DFT results

Formula  Symmetry  Functional  Remark  Harmonic mean of the directional hole effective masses [m0]
Rb2CdZnP2 (rubidium cadmium zinc phosphide)  #187  r2SCAN  -  0.176
YGeNO2  #74  TASK  -  0.818
FeCaOSe  #4  r2SCAN  doubtful  5.947
KLi2F3 (potassium lithium fluoride)  #139  r2SCAN  doubtful  2.124